{"compound": "V_O–2H complex near the interface of a-Al2O3 on a-InGaZnO4", "system": "d_int = 2.5 Å (in a-InGaZnO4, from interface #2)", "method": "TASK", "remark": "one site in one model; shallow levels aren't counted; the passivant doesn't stay bonded at the defect; includes a wider rearrangement of the stack", "q(EF = E_VBM), a-InGaZnO4 [e]": 4, "stable defect charge for the Fermi level at the bottom of the conduction band of amorphous InGaZnO4 [e]": 2}